First-principles data

| Crystal | Symmetry | Functional | V/N [Å³/atom] |
|---|---|---|---|
| tetragonal LaHfRh2 | P4/mmm | DFT (r2SCAN) | 19.8 |
| B2 FeSi | - | DFT (LDA) | 10.0 |